* trigonal K₃Ag₂PdF₉ (P3̄m1, trigonal): r²SCAN mean Bader atomic volume of potassium 20.7 Å^3, mean Bader atomic volume of silver 15.8 Å^3, mean Bader atomic volume of palladium 11.8 Å^3, mean Bader atomic volume of fluorine 15.2 Å^3
* monoclinic LiNd₂OsO₆ (P2₁/c, monoclinic): r²SCAN mean Bader atomic volume of lithium 2.9 Å^3, mean Bader atomic volume of neodymium 15.9 Å^3, mean Bader atomic volume of osmium 10.4 Å^3, mean Bader atomic volume of oxygen 12.7 Å^3
* tetragonal Pd₈Ag (I4/mmm, tetragonal): r²SCAN mean Bader atomic volume of palladium 15.2 Å^3, mean Bader atomic volume of silver 14.7 Å^3
* Sr2Ni7 (R-3m): r²SCAN mean Bader atomic volume of strontium 16.3 Å^3, mean Bader atomic volume of nickel 14.6 Å^3
* 6R-calcium digermanide: r²SCAN mean Bader atomic volume of calcium 14.7 Å^3, mean Bader atomic volume of germanium 27.7 Å^3
* tetragonal ZrCoGe (P4/nmm, tetragonal): r²SCAN mean Bader atomic volume of zirconium 14.9 Å^3, mean Bader atomic volume of cobalt 12.5 Å^3, mean Bader atomic volume of germanium 20.4 Å^3
* tetragonal SrAl₄Sb₂O₁₂ (I4/m, tetragonal): r²SCAN mean Bader atomic volume of strontium 19.2 Å^3, mean Bader atomic volume of aluminum 3.2 Å^3, mean Bader atomic volume of antimony 8.7 Å^3, mean Bader atomic volume of oxygen 13.3 Å^3
* monoclinic Na₃PaNp₂Te₆ (C2/m, monoclinic): r²SCAN+rVV10 mean Bader atomic volume of sodium 10.1 Å^3, mean Bader atomic volume of protactinium 24.2 Å^3, mean Bader atomic volume of neptunium 24.1 Å^3, mean Bader atomic volume of tellurium 47.6 Å^3
* tetragonal Sr₄RhAu (P4/mmm, tetragonal): r²SCAN mean Bader atomic volume of strontium 24.6 Å^3, mean Bader atomic volume of rhodium 52.8 Å^3, mean Bader atomic volume of gold 54.5 Å^3
* CuCrSnTe4 (Imma): r²SCAN+rVV10 mean Bader atomic volume of copper 17.4 Å^3, mean Bader atomic volume of chromium 12.5 Å^3, mean Bader atomic volume of tin 20.4 Å^3, mean Bader atomic volume of tellurium 35.3 Å^3
* Sr2GaTcO6 (Fm-3m): r²SCAN mean Bader atomic volume of strontium 15.5 Å^3, mean Bader atomic volume of gallium 6.5 Å^3, mean Bader atomic volume of technetium 9.3 Å^3, mean Bader atomic volume of oxygen 12.1 Å^3
* orthorhombic Sc₆Pd₅Si (Cmmm, orthorhombic): r²SCAN mean Bader atomic volume of scandium 10.9 Å^3, mean Bader atomic volume of palladium 24.8 Å^3, mean Bader atomic volume of silicon 25.2 Å^3
* Sr2Ga7Si (P-4m2): r²SCAN mean Bader atomic volume of strontium 19.3 Å^3, mean Bader atomic volume of gallium 21.0 Å^3, mean Bader atomic volume of silicon 22.8 Å^3
* rhombohedral Mg₃In₂S₆ (R3, rhombohedral): r²SCAN+rVV10 mean Bader atomic volume of magnesium 6.3 Å^3, mean Bader atomic volume of indium 18.7 Å^3, mean Bader atomic volume of sulfur 35.3 Å^3
* rhombohedral Sc₂Ir₃Ge (R3̄m, rhombohedral): r²SCAN mean Bader atomic volume of scandium 10.7 Å^3, mean Bader atomic volume of iridium 21.2 Å^3, mean Bader atomic volume of germanium 13.3 Å^3
* monoclinic C₆H₄CuN₂O₁₀ (C2/c, monoclinic): r²SCAN+U+rVV10 mean Bader atomic volume of copper 9.1 Å^3, mean Bader atomic volume of carbon 7.1 Å^3, mean Bader atomic volume of oxygen 14.8 Å^3, mean Bader atomic volume of nitrogen 6.7 Å^3, mean Bader atomic volume of hydrogen 1.8 Å^3
* trigonal Cs₃NaHg₂Cl₈ (P3̄m1, trigonal): r²SCAN+rVV10 mean Bader atomic volume of cesium 39.6 Å^3, mean Bader atomic volume of sodium 8.7 Å^3, mean Bader atomic volume of mercury 24.9 Å^3, mean Bader atomic volume of chlorine 35.0 Å^3
* Rb2BiNpO6 (Fm-3m): r²SCAN mean Bader atomic volume of rubidium 22.9 Å^3, mean Bader atomic volume of bismuth 17.3 Å^3, mean Bader atomic volume of neptunium 13.1 Å^3, mean Bader atomic volume of oxygen 15.0 Å^3
* cubic Ca₃Mn₄Si₄ (I4̄3m, cubic): r²SCAN mean Bader atomic volume of calcium 14.8 Å^3, mean Bader atomic volume of manganese 14.9 Å^3, mean Bader atomic volume of silicon 28.5 Å^3
* tetragonal MgPd₅Ag₄ (P4/mmm, tetragonal): r²SCAN mean Bader atomic volume of magnesium 5.4 Å^3, mean Bader atomic volume of palladium 18.2 Å^3, mean Bader atomic volume of silver 15.9 Å^3
* rhombohedral Ag₈BiTe₆ (R3̄, rhombohedral): r²SCAN+rVV10 mean Bader atomic volume of silver 19.6 Å^3, mean Bader atomic volume of bismuth 25.6 Å^3, mean Bader atomic volume of tellurium 33.6 Å^3
* monoclinic Pd₈AgTe₂ (Cm, monoclinic): r²SCAN mean Bader atomic volume of palladium 16.7 Å^3, mean Bader atomic volume of silver 17.0 Å^3, mean Bader atomic volume of tellurium 18.5 Å^3
* monoclinic Sr₃RuO₆ (P2₁/c, monoclinic): r²SCAN mean Bader atomic volume of strontium 16.5 Å^3, mean Bader atomic volume of ruthenium 9.3 Å^3, mean Bader atomic volume of oxygen 14.5 Å^3
* tetragonal ZrNbGe (I4/mmm, tetragonal): r²SCAN mean Bader atomic volume of zirconium 15.9 Å^3, mean Bader atomic volume of niobium 16.7 Å^3, mean Bader atomic volume of germanium 23.2 Å^3
* monoclinic Y₄OsBr₄ (C2/c, monoclinic): r²SCAN+rVV10 mean Bader atomic volume of yttrium 17.2 Å^3, mean Bader atomic volume of osmium 38.2 Å^3, mean Bader atomic volume of bromine 35.1 Å^3
* La4Ag3In (R-3m): r²SCAN mean Bader atomic volume of lanthanum 25.4 Å^3, mean Bader atomic volume of silver 30.9 Å^3, mean Bader atomic volume of indium 34.7 Å^3
* tetragonal LaRh₂SbP (P4/nmm, tetragonal): r²SCAN mean Bader atomic volume of lanthanum 21.0 Å^3, mean Bader atomic volume of rhodium 18.8 Å^3, mean Bader atomic volume of antimony 22.4 Å^3, mean Bader atomic volume of phosphorus 16.1 Å^3
* orthorhombic Cr₆Rh₅Pt (Immm, orthorhombic): r²SCAN mean Bader atomic volume of chromium 10.4 Å^3, mean Bader atomic volume of rhodium 16.7 Å^3, mean Bader atomic volume of platinum 18.9 Å^3
* monoclinic Ta₂V₃Mo₆ (C2/m, monoclinic): r²SCAN mean Bader atomic volume of tantalum 16.6 Å^3, mean Bader atomic volume of vanadium 11.5 Å^3, mean Bader atomic volume of molybdenum 16.9 Å^3
* hexagonal UPdSn (P6₃/mmc, hexagonal): r²SCAN mean Bader atomic volume of uranium 21.0 Å^3, mean Bader atomic volume of palladium 20.3 Å^3, mean Bader atomic volume of tin 21.4 Å^3
* monoclinic zinc molybdate (C2/c, monoclinic): r²SCAN+rVV10 mean Bader atomic volume of zinc 9.5 Å^3, mean Bader atomic volume of molybdenum 9.0 Å^3, mean Bader atomic volume of oxygen 12.9 Å^3
* Sr6IrGa (Amm2): r²SCAN mean Bader atomic volume of strontium 43.9 Å^3, mean Bader atomic volume of iridium 42.5 Å^3, mean Bader atomic volume of gallium 37.1 Å^3